Computed values

Rb2NiMnBr6 [P4/mbm] by r2SCAN+U+rVV10 -> energy gain of the FM state over the most stable alternative spin configuration -95 meV per magnetic atom
Li2Mn5F12 [C2/m] by PBE -> energy gain of the FM state over the most stable alternative spin configuration -28 meV per magnetic atom
LaCeAl2O6 [R32] by r2SCAN (remark: the magnetic order is undecided) -> energy gain of the FM state over the most stable alternative spin configuration -0.1 meV per magnetic atom
CaYMnGe2 [Cmcm] by r2SCAN -> energy gain of the FM state over the most stable alternative spin configuration -338 meV per magnetic atom